DFT results

Crystal	Symmetry	System	Functional	Remark	Result	experimental value
tetragonal calcium thioaluminate	I422	-	DFT-r2SCAN	-	harmonic average of the effective mass of holes over crystal directions 1.151 m₀	-
RhSn2	Fddd	-	DFT-r2SCAN	-	density ρ 9.362 g/cc; avg. NN distance r$_{NN}$ 2.719 Å; cell parameter a 5.340 Å; b lattice parameter 10.29 Å; c 17.58 Å; average of the 4 shortest interatomic distances from the Sn site 2.806 Å	RhSn2 (CoGe2 type): density = 9.39 g/cm³ (low-temperature form)
tetragonal IrFe$_3$	P4/mmm	-	DFT-PBEsol	-	mean atomic volume 12.3 Å³/atom	-
L12 TiPt3	Pm-3m	-2% uniaxial strain along [110]	PBEsol+DMFT	-	calculated E$_g$ 0.00 eV	-
Ag3BiSe4	Fmm2	-	DFT (LDA)	-	mean density of states in a window of roughly ±0.4 eV centred on E$_F$ 0.601 states/eV per atom	-
trigonal ZrIn$_2$Cl$_6$	P$\bar{3}$1m	-	DFT (LDA)	-	mean atomic volume 28.5 Å³/atom	-
rhombohedral Al$_3$Zn$_3$Ag$_2$	R32	-	OFR2	-	mean atomic volume 15.6 Å³/atom	-
monoclinic TaMo$_3$Se$_4$Te$_4$	Pm	-	DFT (LDA)	doubtful: it includes the strain energy of another functional's geometry	ΔH$_f$ -0.48 eV per atom	-